DFT results

DFT (PBE) run on PbCuH₄ in P4/mmm finished: energy of formation = 0.53 eV/atom
PET-OMat-S (machine-learned potential) run on IrNiGeSi in P2₁/m finished: energy of formation = -0.45 eV/atom
RPBE run on simple cubic Sb, P = 1.5 GPa finished: computed band gap = 0.00 eV; vs observed: Sb (amorphous) at ambient pressure: band gap = 0.1 eV
r²SCAN+rVV10 run on PbHgSe₂ in P3m1 finished: computed band gap = 0.69 eV
DFT-LDA run on WGeSi in Cmcm, under uniaxial strain of +1.6% in the [100] direction finished: energy relative to the unstrained cell = 4.691 meV/atom, uniaxial stress, positive in tension = 6.708 GPa
r2SCAN meta-GGA run on Li₂BiVO₆ in P4/m finished: volume = 11.1 Å³/atom
HSE06@PBE run on cubic K2SnBr6 in Fm-3m finished: computed band gap = 2.12 eV
PET-OMat-S+D3(BJ) (machine-learned potential) run on SnPtS₄ in P2/m, under biaxial strain of +0.5% in the (100) plane finished: lowest optical phonon at the zone centre (negative if imaginary) = 103.5 cm⁻¹
DFT (PBE) run on K2TaNbO6 in P4mm (remark: doubtful) finished: mean electron mass = 0.42 m_e
LAK run on sarcopside-type Ni₃P₂O₈, under uniaxial strain of +3% in the [010] direction finished: net moment = 0.46 μB/atom
LDA (VWN) run on merenskyite (PdTe₂) finished: density of states within about 0.2 eV of the Fermi level = 0.480 states/eV per atom, mean Fermi velocity = 6.650 10⁵ m/s
r²SCAN+rVV10 run on NbS₂ in P6₃/mmc finished: density of states within about 0.2 eV of the Fermi level = 0.856 states/eV per atom
MACE-MPA-0 (machine-learned potential) run on LiBiO₃ in R3̄c, under biaxial strain of +2% in the (0001) plane finished: volume = 12.8 Å³/atom
DFT-LDA run on SnPbO₂ in Cm finished: energy of formation = -1.22 eV/atom
DFT (PBEsol) run on Cu3Au-type PtCu₃ finished: density of states within about 0.2 eV of the Fermi level = 0.449 states/eV per atom, shear modulus (Hill average) = 64.74 GPa, Young's modulus (Hill average) = 175.1 GPa, elastic constant C11 = 243.9 GPa, elastic constant C12 = 174.1 GPa, elastic constant C44 = 97.80 GPa
DFT (PBEsol) run on Li6InAuS4 in R-3 finished: energy of formation = -0.86 eV/atom
rev-vdW-DF2 run on VSi2C2Sn in P3m1 finished: density = 4.978 g/cm³, mean distance to the nearest neighbour = 2.052 Å, lattice constant a = 3.085 Å, lattice constant c = 20.22 Å, mean distance from the V site to its first shell of neighbours = 2.546 Å
DFT (PBE) run on Na₂InPb in F4̄3m finished: energy of formation = -0.12 eV/atom
PBE+U run on CdNi₃Mn₄O₁₂ in Im3̄ finished: lattice constant a = 7.327 Å
PBE+D3(BJ) run on 4H-CdBr₂ (remark: without LO-TO splitting) finished: top optical phonon = 177 cm-1
MACE-MPA-0 (machine-learned potential) run on Sr2HfTiO6 in P4/m (remark: without LO-TO splitting) finished: top optical phonon = 771 cm-1
MACE-MPA-0 (machine-learned potential) run on L11 PtCu finished: volume = 14.0 Å³/atom
GW (G0W0 from PBE) run on B4 MgO finished: computed smallest direct gap = 5.673 eV; vs observed: MgO (rock-salt, Fm-3m): band gap = 7.8 eV (approximate)
PET-OMAD-S (machine-learned potential) run on zinc-blende GaBi in F4̄3m finished: longitudinal speed of sound in a polycrystal = 2.847 km/s, transverse speed of sound in a polycrystal = 1.438 km/s, elastic Debye temperature = 151.7 K
PW91 run on MoTe₂, 2D form, uniaxially strained in-plane by +4.5%, normal to a shortest lattice vector, remaining dimensions unchanged finished: electron affinity = 3.96 eV
DFT (PBEsol) run on SnSiC2 in P3m1, -1.5% uniaxial strain along [1-100] finished: hole mass (harmonic mean over directions) = 0.476 m_e, energy relative to the unstrained cell = 2.767 meV/atom, uniaxial stress, positive in tension = -4.527 GPa
r2SCAN meta-GGA run on TaNb₂W₃C₅ in Cm, under biaxial strain of -2% in the (010) plane finished: volume = 11.4 Å³/atom
DFT-LDA run on ZrVSi in P4/nmm, +3% shear strain between [001] and [100] finished: density of states within about 0.2 eV of the Fermi level = 0.486 states/eV per atom, energy relative to the unstrained cell = 4.802 meV/atom, shear stress = 3.290 GPa
DFT (PBE) run on La5LuO9 in P3m1 finished: volume = 16.0 Å³/atom
PET-OMat-S (machine-learned potential) run on HfNbTi₂O₈ in Cmm2 finished: volume = 11.6 Å³/atom
DFT (PBEsol) run on ReO3-type WO₃, under biaxial strain of +1% in the (110) plane finished: lowest optical phonon at the zone centre (negative if imaginary) = -308.0 cm⁻¹
DFT-LDA run on W₂Te in P3̄m1 finished: volume = 17.6 Å³/atom